DFT results

- Rb2Ho2NpSe6 (C2/m): r2SCAN+rVV10 absolute local spin moment on Np with SOC included and 4f moments omitted 2.88 μB